Simulation summary

Na1 Pd2 S3 (space group P-3m1, #164) by DFT (r2SCAN) => average Na Bader charge 0.87 e, average Pd Bader charge 0.35 e, average S Bader charge -0.52 e
Ag2 Ge1 S2 Se2 Sr1 (space group C2, #5) by DFT (r2SCAN) => average Ag Bader charge 0.34 e, average Sr Bader charge 1.59 e, average Ge Bader charge 1.23 e, average Se Bader charge -0.80 e, average S Bader charge -0.95 e